DFT results

GGA-PBEsol gives CeSi (space group Pnma) (+1.6% uniaxial deformation along [010], cell otherwise fixed) a ⟨d_NN⟩ of 2.742 Å, a shortest center-to-vertex distance in the Ce coordination polyhedron of 3.009 Å and a largest Ce–ligand distance in the first coordination shell of 3.162 Å.